Q: What does DFT-HSE06 give for Ti2Ni2GeSi [#160]?
A: The calculated band gap is 0.94 eV.